{"compound": "CoFe", "space_group": "Pm-3m", "system": "(110) surface, 15.4 Å film", "method": "EAM (force field)", "surface energy σ [J m⁻²]": 1.75}
{"compound": "η2-AlCu", "space_group": "C2/m", "system": "(100) surface, 18.9 Å film", "method": "r2SCAN", "surface energy σ [J m⁻²]": 1.50}